DFT results

When ZnCd3SSe2Te (Cm) (+3% uniaxial strain along [010], other dimensions held) is calculated with PBEsol (remark: without LO-TO splitting), the highest zone-center phonon is 256 cm-1.

When MgGeN2O8 (C2/m, #12) is calculated with HSE06+BSE, the binding energy of the lowest direct exciton is 0.817 eV, the energy of the lowest bright exciton is 3.498 eV and the refractive index at 589 nm with excitons is 2.005.